Simulation summary

* the aqueous cleavage of the Si-O bond of Si(C(CH3)3)(CH3)2-OSiH3 (a cluster model of a silylated oxide or low-k film) by HF with H3O⁺, 3 further explicit waters, etchant at 1 mol/L, its parts already together, direct path with no adduct: PBE0-D3(BJ)/SMD//B3LYP-D4 (remark: this method missed its lab check) Gibbs free energy of the reactant complex relative to the separated reactants at 25 °C 18.6 kJ mol⁻¹, ΔG(25 °C) for separated reactants → TS (Si–O cleavage with Si–F formation and 3 H transfers) 111.6 kJ mol⁻¹, Gibbs energy ΔG of the post-reactive complex relative to the reactants at infinite separation (25 °C) 10.8 kJ mol⁻¹
* polar orthorhombic (Pca21) ZrO2 with Ca on 6.25% of the cation sites and compensating vacancies on 3.12% of the O sites, (001) film at +2% biaxial strain, one quasi-random Zr30Ca2O62 cell: r2SCAN (remark: not checked against measurements; the polar phase is strongly distorted; linear only in small fields) average low-frequency dielectric constant at constant strain 52.7, static dielectric constant perpendicular to the film plane at constant strain 89.1, clamped static relative permittivity along a (long axis) 24.7, ε22(0), electronic plus ionic, at fixed strain 44.2, static dielectric constant along the polar c axis at fixed strain 89.1